{"formula": "clean Si(111)-2×2 with adatoms", "case": "reaction SiHCl3(g) → SiCl3* + H* (dissociative adsorption; SiCl3 goes to the Si rest atom and H to the Si adatom) at an adatom and the nearest rest atom (bare Si and bare Si), 1.54 nm² cell", "xc": "r2SCAN+rVV10", "remark": "this method missed its lab check on barriers; a barrierless path may exist", "energy barrier relative to the adsorbed reactants [eV]": 0.37, "transition state energy ETS referenced to the non-interacting reactants [eV]": -0.07, "activation energy of the backward reaction [eV]": 2.11, "overall energy barrier (largest rise from any state to a subsequent one) [eV]": 0.37}
{"formula": "NH2/NH-terminated β-Si3N4(0001) (6.0 NH2 nm⁻², 6.0 NH nm⁻²)", "case": "reaction N-Ti(NMe2)3* + NH3 → N-Ti(NH2)(NMe2)2* + HNMe2 (co-reactant's ligand exchange; following N-H* + Ti(NMe2)4 → N-Ti(NMe2)3* + HNMe2; the grafted Ti is bonded to one NH of the surface), 1.50 nm² cell", "xc": "HSE06-D3(BJ)//r2SCAN+rVV10", "remark": "r2SCAN+rVV10 missed its lab check on barriers", "activation barrier relative to the adsorbed state [eV]": 0.81, "relative energy of the transition state (zero = separated reactants) [eV]": 0.47, "reverse reaction barrier relative to the adsorbed product state [eV]": 0.23}
{"formula": "4H-SiC(0001) slab whose top-layer Si atoms are each capped with a single H", "case": "etch step (*C)2SiH2 + H(g) → (*C)SiH3 + *C• (H• breaking the Si-C back bond, from the Si side; once the site has reacted with 1 H2), 0.98 nm² cell", "xc": "HSE06-D3(BJ)//r2SCAN+rVV10", "remark": "this method missed its lab check on barriers; a lower path may exist; on the hexagonally stacked one of this polytype's two terraces; semilocal DFT tends to lower or remove radicals' barriers", "activation barrier relative to the adsorbed reactants [eV]": 0.17, "transition state energy ETS referenced to the free reactants [eV]": 0.13, "overall energy barrier (largest rise from any state to a later one) [eV]": 0.28}
{"formula": "amorphous SiO2 surface bearing 4.1 OH per square nanometer", "case": "etch step (*O)2Si(OH)2 + H2O(g) → (*O)Si(OH)3 + *OH (H2O breaking the Si-O back bond; once the site has reacted with 1 H2O), at the Si that starts bonded to O at 1.61, O at 1.63, O at 1.63 and O at 1.63 Å, whose 1.63 Å bond breaks, 1.45 nm² cell", "xc": "HSE06-D3(BJ)//r2SCAN+rVV10 with a ωB97M-V cluster correction", "remark": "r2SCAN+rVV10 missed its lab check on barriers; one patch of a glass that a learned potential made; one site of one small amorphous model; the surface is metastable, as it has a lower form", "activation barrier relative to the adsorbed reactants [eV]": 1.73, "transition state energy ETS referenced to the free reactants [eV]": 1.01, "reverse activation barrier [eV]": 1.19}
{"formula": "Mo(110) (clean surface)", "case": "reaction Ru(PhEt)(Et-chd) → C16H21Ru* + H* (by C-H scission; Ru(PhEt)(Et-chd) = (1-ethyl-1,4-cyclohexadiene)(ethylbenzene)ruthenium), 1.12 nm² cell", "xc": "rev-vdW-DF2//r2SCAN+rVV10", "remark": "r2SCAN+rVV10 missed its lab check on barriers; crowded by its periodic images; the adsorbed molecule has a nearly broken bond", "activation energy from the adsorbed state [eV]": 0.39}
{"formula": "amorphous TiO2 surface bearing 4.1 OH groups per nm²", "case": "reaction Ru(dmbd)(CO)3 → Ru(dmbd)(CO)2* + CO (Ru(dmbd)(CO)3 = tricarbonyl(2,3-dimethylbutadiene)ruthenium), 1.46 nm² cell", "xc": "rev-vdW-DF2//r2SCAN+rVV10", "remark": "r2SCAN+rVV10 missed its lab check on barriers; one patch of a glass that a learned potential made", "activation energy from the adsorbed state [eV]": 1.74, "ΔETS (vs. separated reactants) [eV]": 0.92}
{"formula": "amorphous HfO2 surface bearing 6.7 OH groups per nm²", "case": "reaction OH* + BuCCH → C6H9* + H2O (BuCCH = 1-hexyne), 1.19 nm² cell", "xc": "HSE06-D3(BJ)//r2SCAN+rVV10", "remark": "r2SCAN+rVV10 missed its lab check on barriers; one patch of a glass that a learned potential made", "activation energy from the adsorbed state [eV]": 1.08, "ΔETS (vs. separated reactants) [eV]": -0.06}
{"formula": "otherwise hydrogen-terminated Ge(110) surface", "case": "reaction Cl* + H* → HCl(g) (recombinative desorption) at two bonded surface atoms (Ge-Cl and Ge-H), 1.36 nm² cell", "xc": "rev-vdW-DF2//r2SCAN+rVV10", "remark": "r2SCAN+rVV10 missed its lab check on barriers", "barrier height [eV]": 1.74, "reverse reaction barrier relative to the adsorbed product state [eV]": 0.23, "effective energy barrier including the desorption step (largest climb from any state to any later state) [eV]": 1.74}
{"formula": "Cl/Ge(001)-(2×1)", "case": "reaction Si (second layer) + Ge (top layer) → Si (top layer) + Ge (second layer) (direct exchange between the top two layers; the two bonded atoms swap places directly, with no adatom or vacancy to help), 2.56 nm² cell", "xc": "rev-vdW-DF2//r2SCAN+rVV10", "remark": "not checked against measurements", "barrier height [eV]": 2.04, "barrier for the reverse reaction [eV]": 2.39}
{"formula": "bare Cu(111)", "case": "reaction HfCl4 → HfCl3* + Cl* at a full inhibitor layer of acetylacetone (enol) (bound by Hacac → C5H7O2* + ½ H2; 2.7 per nm²), less one molecule per cell,, 1.48 nm² cell", "xc": "r2SCAN+rVV10", "remark": "not checked against measurements; its electronic state is in doubt", "activation energy from the adsorbed state [eV]": 0.96}
{"formula": "W(110) + (2×1)-O(3-fold hollow) at θ = 1/2", "case": "reaction H2 → H* + H* (with one H going to the surface's O), 1.13 nm² cell", "xc": "r2SCAN+rVV10", "remark": "this method missed its lab check on barriers; a lower path may exist", "activation energy from the adsorbed state [eV]": 0.89, "ΔETS (vs. separated reactants) [eV]": 0.83}
{"formula": "amorphous Al2O3 surface bearing 7.2 OH groups per nm²", "case": "reaction O-H* + Mo(PhEt)2 → O-Mo(PhEt)(PhEt·H)* (Mo(PhEt)2 = bis(ethylbenzene)molybdenum) at a full inhibitor layer of acetylacetone (enol) (bound by Hacac + OH* → C5H7O2* + H2O; 3.6 per nm²), less one molecule per cell,, 1.11 nm² cell", "xc": "r2SCAN+rVV10", "remark": "not checked against measurements; a lower path may exist; an unconfirmed saddle; crowded by its periodic images; one patch of a glass that a learned potential made; the slab has a lower form", "activation energy from the adsorbed state [eV]": 3.18}
{"formula": "TiN(100) (clean surface)", "case": "reaction CHO2* → H* + CO2 at a full inhibitor layer of HCOOH (bound by HCOOH → CHO2* + ½ H2; 5.6 per nm²), 1.78 nm² cell", "xc": "RPBE//r2SCAN+rVV10", "remark": "r2SCAN+rVV10 missed its lab check on layers' densities and losses; a higher saddle may lie on the way", "activation energy Ea [eV]": 1.86}
{"formula": "clean C54-TiSi2(001) surface", "case": "reaction BuSH → SBu* + H* (by S-H scission; BuSH = butanethiol), 1.57 nm² cell", "xc": "optB88-vdW//r2SCAN+rVV10", "remark": "r2SCAN+rVV10 missed its lab check on barriers; the slab has a lower form", "activation energy from the adsorbed state [eV]": 0.32, "ΔETS (vs. separated reactants) [eV]": -1.11}